Compound & Space group & Case & Method & Remark & Surface energy [J/m²] \\
\hline
Mn2SiGe & P21 & (100) surface, 9.3 Å film & DFT (PBE) & - & 1.46 \\
WMo3N2 & Imm2 & (100) surface, 4.2 Å film & DFT (PBEsol) & - & 2.32 \\
Bh CoPt & - & (11$\bar{2}$0) surface plane, 9.4 Å film & DFT (PBE) & doubtful: it includes the strain energy of another functional's geometry & 2.39 \\
CaF2-type CoSi$_2$ & - & (1 1 1) surface plane, 12.3 Å film & DFT (PBE) & doubtful: it includes the strain energy of another functional's geometry & 1.50 \\